DFT results

harmonic transition-state theory on optB88-vdW//rev-vdW-DF2 run on reaction AlH3(N(CH3)3)* → AlH2(N(CH3)3)* + H* on Al-terminated θ-CuAl2(001) precovered with 6.2 I per nm², slab area 1.46 × 10⁻¹⁴ cm² per cell (remark: the same calculation in rev-vdW-DF2 missed its lab check on clean surfaces' barriers; the layer rearranges into a higher form than its reference, and a lower one may exist; may be too fast, as any rise to the separated fragments isn't counted) finished: log10 kf(200 °C) in s⁻¹ = 7.7, log10 kf(300 °C) in s⁻¹ = 8.6, log10 kf(400 °C) in s⁻¹ = 9.3